Calculated properties

second transition state in the aqueous cleavage of the B-O bond of B(OH)2-OSi(OH)3 (a cluster model of borosilicate glass) by acid hydrolysis with H3O⁺, 4 further explicit waters, etchant at 1 mol/L, associative path; at this point: H transfer by ωB97M-V/SMD//B3LYP-D4 -> Wiberg bond order (WBO) of the boron–oxygen bond to the leaving group 0.62, net atomic charge of the boron centre from intrinsic atomic orbitals 0.92 e, net atomic charge of the leaving O from IAO population analysis -0.79 e
first transition state in the aqueous cleavage of the B-O bond of B(OH)2-OSi(OH)3 (a cluster model of borosilicate glass) by OH⁻, 4 further explicit waters, etchant at 1 mol/L, associative path; at this point: B-O forms and H transfer by ωB97M-V/SMD//B3LYP-D4 -> Wiberg bond order (WBO) of the boron–oxygen bond to the leaving group 0.90, net atomic charge of the boron centre from intrinsic atomic orbitals 0.91 e, net atomic charge of the leaving O from IAO population analysis -0.90 e, Wiberg bond index of the forming B–O bond 0.32